Simulation summary

We ran r2SCAN+rVV10 on initially bare GaN(10-10), after adsorbing 1.0 HCl per nm² (0.99 nm² cell) and found that its mean Bader charge before the modification (surface N bonded to 1 H of the added atoms) is -1.59 e, its mean Bader charge after the modification (surface N bonded to 1 H of the added atoms) is -1.49 e, its mean length of the intact back bonds to Ga before the modification (surface N bonded to 1 H of the added atoms) is 1.858 Å and its mean length of the intact back bonds to Ga after the modification (surface N bonded to 1 H of the added atoms) is 1.940 Å. When MoO2Cl2 adsorbed on a full inhibitor layer of trimethylamine (bound by NMe3 → C3H8N* + ½ H2; 3.3 per nm²), less one molecule per cell, on Mo(110) (clean surface) (cell footprint 1.54 nm²) is calculated with optB88-vdW//r2SCAN+rVV10 (remark: not checked against measurements; a better pose may have been missed; its electronic state is in doubt), the molecular adsorption energy (negative if bound) is -4.17 eV. When an ordered monolayer of the carboxylic acid C5H10O2 (R-COOH → RCOO* + ½ H2, R = butyl) on bare Ag(111) (4.63 molecules per nm², 1 per cell) is calculated with r2SCAN+rVV10 on rev-vdW-DF2 geometries (remark: not checked against measurements), the reaction energy per molecule (from the uncoated surface and the gas, negative if favourable) is -0.70 eV and the work function of the uncoated surface is 4.53 eV. When the aqueous equilibrium [Ag(NH3)2]⁺ + NH3 ⇌ [Ag(NH3)3]⁺ is calculated with LC-ωPBE-D3(BJ)/SMD//B3LYP-D4 with no outer waters (remark: the same calculation in ωB97M-V/SMD missed its lab check; the method's mean absolute error on like measurements is 8.8 log units), the log10 of the binding constant at 25 °C is -1.4.